First-principles data

amorphous InGaO_x (In/Ga = 1/2), O atom (bonded to 3 Ga; 3.10 Å from the defect) at interstitial H (charge -1; as H on metal; nearest metals In at 1.8 Å, Ga at 2.3 Å, Ga at 2.5 Å, In at 3.0 Å and In at 3.1 Å) by r²SCAN (remark: such values missed their lab check; a learned potential made the glass; usually not the lowest form at this charge) => ¹⁷O quadrupole coupling constant (C_Q) 4.33 MHz, EFG asymmetry parameter η 0.59
loss of CH3 from adsorbed Al(CH3)2Cl, giving Al(CH3)Cl* and CH3*, on Al-terminated Al3Ta(110) already carrying 8.6 CH3 per nm², slab cell with a surface area of 1.4 nm² by rev-vdW-DF2 (remark: this method missed its lab check on clean surfaces' barriers; the layer has a lower arrangement that the search missed; the layer rearranges into a higher form than its reference, and a lower one may exist) => barrier height from the adsorbed reactant to the transition state 2.90 eV, E_TS relative to the gas-phase reactant 2.35 eV